Calculations on tetragonal MnFePd3Ni3 (P-4m2, #115) (uniaxial strain ∥ [110]: +1%) with GGA-PBEsol yield a calculated electronic band gap of 0.00 eV.
With GGA-PBEsol, we obtain for cubic NbC (niobium monocarbide) (F-43m, #216) (uniaxial strain ∥ [111]: +0.75%) an average DOS within approximately ±0.2 eV of the Fermi level of 0.490 states/eV per atom, a mean carrier speed at the Fermi energy of 5.435 10⁵ m/s, a strain energy E_s of 0.452 meV per atom and a σ_uniaxial (tensile > 0) of 1.512 GPa.
Calculations on Hf3Ni3GeSi2 (P-62m) (at 12 GPa) with CHGNet 0.3.0 (machine-learned potential) yield a volume per atom of 14.0 Å³/atom.
With GGA-PBEsol, we obtain for CuGe4Se2Te3 (Cm) a heat of formation of -0.12 eV/atom.
Calculations on MnCoTi2O6 (R3) with GGA-PBE yield an average DOS within approximately ±0.2 eV of the Fermi level of 0.377 states/eV per atom, a near-E_F spin polarization of 97.03 % and a largest atomic spin magnetic moment of 3.642 Bohr magnetons.
With PET-OMat-S (machine-learned potential), we obtain for Pb3C2Ge (P63mc) a heat of formation of 1.16 eV/atom.
Calculations on orthorhombic WMoFeB2 (Cmmm, #65) with r²SCAN yield an average DOS within approximately ±0.2 eV of the Fermi level of 0.422 states/eV per atom, a near-E_F spin polarization of 9.99 % and a largest atomic spin magnetic moment of 2.376 Bohr magnetons.
With GGA-PBE, we obtain for Zr4Cr3Mn5 (P63/mmc) a volume per atom of 14.7 Å³/atom.
Calculations on Pt6GeSi2 (P-6) with SCAN yield an average DOS within approximately ±0.2 eV of the Fermi level of 0.196 states/eV per atom.
With r²SCAN, we obtain for orthorhombic Hf2Ni3Si4 (Cmce, #64) (+2% isotropic strain within the (001) plane) an average DOS within approximately ±0.4 eV of the Fermi level of 0.382 states/eV per atom, a strain energy E_s of 11.20 meV per atom and a ⟨σ_∥⟩ (tension positive) of 6.547 GPa.
Calculations on trigonal InAl2N3 (P3m1, #156) (-1.5% isotropic strain within the (0001) plane) with PET-OMat-S (machine-learned potential) yield a strain energy E_s of 6.310 meV per atom and a ⟨σ_∥⟩ (tension positive) of -5.630 GPa.
Calculations on L12 ScPt3 (Pm-3m, #221) with AM05 yield an average DOS within approximately ±0.4 eV of the Fermi level of 0.611 states/eV per atom.
Calculations on rhombohedral ZnCdTe2 (R3m, #160) (+2.25% isotropic strain within the (0001) plane) with MACE-MPA-0 (machine-learned potential) yield a strain energy E_s of 7.404 meV per atom and a ⟨σ_∥⟩ (tension positive) of 1.538 GPa.
With GGA-PBEsol, we obtain for orthorhombic NaMgHBr2 (Pmmm, #47) (under 5 GPa) a calculated minimum direct band gap of 4.070 eV.
Calculations on tetragonal SnWO5 (I4mm, #107) (under 8 GPa) with GGA-PBEsol yield a volume per atom of 17.2 Å³/atom.
With GGA-PBE, we obtain for cubic double perovskite La2MnCoO6 (Fm-3m, #225) (remark: doubtful) a near-E_F spin polarization of -84.68 %.